DFT results

formula	space group	case	functional	mean electron effective mass [m_e]
H1 O3 Rb1 S1	P-1, no. 2	-	PBEsol	1.33
ordered InSe0.5S0.5	P2/m, no. 10	(1+1) SL	HSE06	0.31
Ag1 Au1 K2 P2 Rb2	Pm, no. 6	(2+2) SL	HSE06	0.37
Sc2InAlN4	Pm	-	GAM	0.26